First-principles data

Within PBEsol, NaLiSe2 (P-6m2) is found to have an E_form of -0.82 eV/atom. FeMoPPb (Pm) was studied in revPBE (remark: doubtful: it includes the strain energy of another functional's geometry), where its E_form equals 0.07 eV/atom. Within PBE, WAs2 (C2/m) (remark: doubtful: it includes the strain energy of another functional's geometry) is found to have an E_form of -0.05 eV/atom. AgCuIn2Se4 (I-4) was studied in SCAN (remark: doubtful: it includes the strain energy of another functional's geometry), where its E_form equals -0.48 eV/atom. ZrNiSi4 (R-3m) was studied in r2SCAN (remark: doubtful: it includes the strain energy of another functional's geometry), where its E_form equals -0.40 eV/atom. Within LAK, InGaAl2Sb4 (P1) (P1 ordered phase, 54% dissimilar pairs) (remark: doubtful: it includes the strain energy of another functional's geometry) is found to have an E_form of -0.25 eV/atom. NiPtAg2Au4 (P4/mmm) was studied in PET-OMat-S (machine-learned potential), where its E_form equals 0.03 eV/atom. Within PET-MAD-S 1.6 (machine-learned potential), ZnHgSeTe (P3m1) is found to have an E_form of -0.45 eV/atom. Within PBE, Nb2SiAs (P63/mmc) (remark: doubtful: it includes the strain energy of another functional's geometry) is found to have an E_form of -0.47 eV/atom. ZrWSi2 (Pmmm) was studied in r2SCAN (remark: doubtful: it includes the strain energy of another functional's geometry), where its E_form equals -0.09 eV/atom. MnFe3Ge8 (C222) was studied in PET-OMat-S (machine-learned potential), where its E_form equals -0.06 eV/atom. Within PBE, zinc-blende HfN is found to have an E_form of -1.46 eV/atom. Measurements on HfN (Fm-3m) find a formation enthalpy of -369.3 kJ/mol (298 K). Within PW91, La2FeHfS6 (Fm-3m) (remark: doubtful: it includes the strain energy of another functional's geometry) is found to have an E_form of -1.43 eV/atom. CrFePt2Cd2 (R3m) was studied in RPBE (remark: not the ground state; doubtful: it includes the strain energy of another functional's geometry), where its E_form equals 0.15 eV/atom. Within revPBE+D3(BJ), InB3N2P2 (Cm) (remark: doubtful: it includes the strain energy of another functional's geometry) is found to have an E_form of -0.07 eV/atom. Within vdW-DF2, MgZn3Se4 (Cm) is found to have an E_form of -0.96 eV/atom.